DFT results

monoclinic TlRb2Sb2 (C2/m) by r2SCAN+rVV10 => reflectance at a wavelength of 450 nm 33 %, reflectance at a wavelength of 550 nm 31 %, reflectance at a wavelength of 633 nm 29 %, reflectance at a wavelength of 650 nm 29 %
rhombohedral Al7Au3Nd (R-3c) by DFT (r2SCAN) => reflectance at a wavelength of 450 nm 56 %, reflectance at a wavelength of 550 nm 59 %, reflectance at a wavelength of 633 nm 59 %, reflectance at a wavelength of 650 nm 59 %
orthorhombic SnAg5La6 (Immm) by DFT (r2SCAN) => reflectance at a wavelength of 450 nm 44 %, reflectance at a wavelength of 550 nm 50 %, reflectance at a wavelength of 633 nm 56 %, reflectance at a wavelength of 650 nm 57 %
hexagonal In3Pt2La (P6/mmm) by DFT (r2SCAN) => reflectance at a wavelength of 450 nm 42 %, reflectance at a wavelength of 550 nm 49 %, reflectance at a wavelength of 633 nm 57 %, reflectance at a wavelength of 650 nm 57 %
tetragonal Mn5V4Ti (P4/mmm) by DFT (r2SCAN) => reflectance at a wavelength of 450 nm 48 %, reflectance at a wavelength of 550 nm 47 %, reflectance at a wavelength of 633 nm 48 %, reflectance at a wavelength of 650 nm 49 %
monoclinic ordered Hf1.5Zr0.5N (C2/m) by DFT (r2SCAN) => reflectance at a wavelength of 450 nm 42 %, reflectance at a wavelength of 550 nm 45 %, reflectance at a wavelength of 633 nm 44 %, reflectance at a wavelength of 650 nm 44 %
PdAu6In (P-6m2) by DFT (r2SCAN) => reflectance at a wavelength of 450 nm 53 %, reflectance at a wavelength of 550 nm 66 %, reflectance at a wavelength of 633 nm 72 %, reflectance at a wavelength of 650 nm 73 %
trigonal IrRh2Y3 (P-3m1) by DFT (r2SCAN) => reflectance at a wavelength of 450 nm 33 %, reflectance at a wavelength of 550 nm 49 %, reflectance at a wavelength of 633 nm 60 %, reflectance at a wavelength of 650 nm 62 %
In2SnSbTe4 (P2/m) by r2SCAN+rVV10 => reflectance at a wavelength of 450 nm 68 %, reflectance at a wavelength of 550 nm 68 %, reflectance at a wavelength of 633 nm 69 %, reflectance at a wavelength of 650 nm 67 %
RhSi4P4 (P1) by DFT (r2SCAN) => reflectance at a wavelength of 450 nm 42 %, reflectance at a wavelength of 550 nm 32 %, reflectance at a wavelength of 633 nm 25 %, reflectance at a wavelength of 650 nm 24 %
orthorhombic Ga2InBaGe (Imm2) by DFT (r2SCAN) => reflectance at a wavelength of 450 nm 62 %, reflectance at a wavelength of 550 nm 59 %, reflectance at a wavelength of 633 nm 59 %, reflectance at a wavelength of 650 nm 58 %
Ba2PdZn4Ge3 (P-4m2) by DFT (r2SCAN) => reflectance at a wavelength of 450 nm 54 %, reflectance at a wavelength of 550 nm 54 %, reflectance at a wavelength of 633 nm 50 %, reflectance at a wavelength of 650 nm 50 %